At the DFT-r2SCAN level, Li4GeIrO6 (#5) shows a magnitude of the Ir quadrupole coupling constant of 598 MHz and a highest nuclear quadrupole resonance frequency of iridium of 303 MHz.
According to DFT-r2SCAN, Ba8PdAu2 (#12) has a magnitude of the Au quadrupole coupling constant of 89.8 MHz and a highest nuclear quadrupole resonance frequency of gold of 45.2 MHz.
At the DFT-r2SCAN level, AuIrS2 (#166) shows a magnitude of the Ir quadrupole coupling constant of 287 MHz and a highest nuclear quadrupole resonance frequency of iridium of 144 MHz.
At the DFT-r2SCAN level, ScPd6Au (#123) shows a magnitude of the Au quadrupole coupling constant of 2.82 MHz and a highest nuclear quadrupole resonance frequency of gold of 1.41 MHz.
According to DFT-r2SCAN, SrAuZn (#187) has a magnitude of the Au quadrupole coupling constant of 339 MHz and a highest nuclear quadrupole resonance frequency of gold of 169 MHz.
At the DFT-r2SCAN level, Hf2IrZn (#123) shows a magnitude of the Ir quadrupole coupling constant of 321 MHz and a highest nuclear quadrupole resonance frequency of iridium of 161 MHz.
At the DFT-r2SCAN level, LaIrCuGe2 (#119) shows a magnitude of the Ir quadrupole coupling constant of 300 MHz and a highest nuclear quadrupole resonance frequency of iridium of 150 MHz.
At the DFT-r2SCAN level, MnAuGa (#71) shows a magnitude of the Au quadrupole coupling constant of 302 MHz and a highest nuclear quadrupole resonance frequency of gold of 154 MHz.
According to r2SCAN+rVV10, Sr8NiCu2 (C2/m) has a magnitude of the Cu quadrupole coupling constant of 12.2 MHz and a highest nuclear quadrupole resonance frequency of copper of 6.93 MHz.
At the DFT-r2SCAN level, ScIrZn2 (#59) shows a magnitude of the Ir quadrupole coupling constant of 266 MHz and a highest nuclear quadrupole resonance frequency of iridium of 134 MHz.
According to DFT-r2SCAN, BaIrAuGa2 (#123) has a magnitude of the Ir quadrupole coupling constant of 42.9 MHz, a highest nuclear quadrupole resonance frequency of iridium of 21.4 MHz, a gold electric field gradient (V_zz) of -61.5 ×10²¹ V/m², an EFG asymmetry parameter η at the Au site of 0.00, a magnitude of the Au quadrupole coupling constant of 813 MHz and a highest nuclear quadrupole resonance frequency of gold of 406 MHz.
According to DFT-r2SCAN, Sc2HfIr3 (#123) has a magnitude of the Hf quadrupole coupling constant of 244 MHz and a highest nuclear quadrupole resonance frequency of hafnium of 52.3 MHz.
At the DFT-r2SCAN level, La2AuZn4Ge3 (P-4m2) shows a magnitude of the Au quadrupole coupling constant of 340 MHz and a highest nuclear quadrupole resonance frequency of gold of 170 MHz.
At the DFT-r2SCAN level, TiMnIrAl (#119) shows a magnitude of the Mn quadrupole coupling constant of 0.280 MHz, a highest nuclear quadrupole resonance frequency of manganese of 0.084 MHz, an iridium electric field gradient (V_zz) of -0.91 ×10²¹ V/m², an EFG asymmetry parameter η at the Ir site of 0.00, a magnitude of the Ir quadrupole coupling constant of 17.9 MHz and a highest nuclear quadrupole resonance frequency of iridium of 8.97 MHz.
According to DFT-r2SCAN, LaAuSi (#194) has a magnitude of the Au quadrupole coupling constant of 622 MHz and a highest nuclear quadrupole resonance frequency of gold of 311 MHz.
At the r2SCAN+rVV10 level, hexagonal GeSb2Te4 (#166) shows a magnitude of the Sb quadrupole coupling constant of 6.29 MHz and a highest nuclear quadrupole resonance frequency of antimony of 1.89 MHz.